{"compound": "rhombohedral CaCl6Cr", "space_group": "#148", "method": "GGA-PBEsol", "lowest optical phonon at the zone centre (negative if imaginary) [cm⁻¹]": 87.09}
{"compound": "cubic CHf2Rh6", "space_group": "#225", "method": "GGA-PBEsol", "lowest optical phonon at the zone centre (negative if imaginary) [cm⁻¹]": 97.73}